Simulation summary

* polar o-Hf0.5Zr0.5O2 with 6.25% of the cations replaced by Al and 1.56% of the O sites left vacant as compensation, in-plane lattice fixed to the polar phase's (111) plane at +2% biaxial strain, most stable orientation of this phase, one Hf15Zr15Al2O63 special quasirandom structure: HSE06 on r2SCAN+rVV10 geometries (remark: not checked against measurements) calculated VBM–CBM gap (counting any defect levels) 5.11 eV
* gas-phase reaction Rh(hfac)(cod) → Rh(cod) + hfac, cod: 1,5-cyclooctadiene, hfac: hexafluoroacetylacetonato: a collision-limit estimate on ωB97M-V//PBE0-D3(BJ) (remark: not checked against measurements) upper-limit estimate of log10(k∞ / s⁻¹) at T = 200 °C -28.5, upper-limit estimate of log10(k∞ / s⁻¹) at T = 300 °C -19.6, upper-limit estimate of log10(k∞ / s⁻¹) at T = 400 °C -13.4